DFT results

## Ti-site co-substituted α-PbO2-type TiO2 (1 Lu + 1 Ta, 16-f.u. cell), lowest arrangement found, stress-free, space group P1
r2SCAN+rVV10 results
remark: not checked against measurements; the α-PbO2-type cell's phonons weren't tested
shortest lattice constant: 4.583 Å
middle lattice constant: 4.927 Å
longest lattice constant: 5.526 Å
volume per formula unit: 31.19 Å³
largest displacement from an ideal site: 0.27 Å

## anatase TiO2 co-doped with 2 Sc and 1 Mo on Ti sites per 16 formula units, lowest arrangement found, stress-free, space group P-4m2
r2SCAN+rVV10 results
remark: not checked against measurements
shortest lattice constant: 3.796 Å
middle lattice constant: 3.796 Å
longest lattice constant: 9.673 Å
volume per formula unit: 34.85 Å³
largest displacement from an ideal site: 0.13 Å

## Ti-site co-substituted α-PbO2-type TiO2 (1 Pb + 2 Ta, 16-f.u. cell), lowest arrangement found, stress-free, space group P1
r2SCAN+rVV10 results
remark: not checked against measurements; the α-PbO2-type cell is partly reconstructed; the α-PbO2-type cell's phonons weren't tested
shortest lattice constant: 4.612 Å
middle lattice constant: 4.979 Å
longest lattice constant: 5.548 Å
volume per formula unit: 31.84 Å³
largest displacement from an ideal site: 0.80 Å

## anatase TiO2 co-doped with 1 Bi substituting for Ti and 1 interstitial H per 16 formula units, lowest arrangement found, stress-free, space group Pm
r2SCAN+rVV10 results
remark: not checked against measurements
shortest lattice constant: 3.778 Å
middle lattice constant: 3.802 Å
longest lattice constant: 9.887 Å
volume per formula unit: 35.50 Å³
largest displacement from an ideal site: 0.61 Å